{"compound": "Co₂MnAl", "space_group": "#123", "method": "DFT-r2SCAN", "net magnetization [Bohr magnetons per atom]": 1.02, "measured": "Co2MnAl (phase not stated): saturation moment per atom = 0.99 μB (5 K, SQUID magnetometry)"}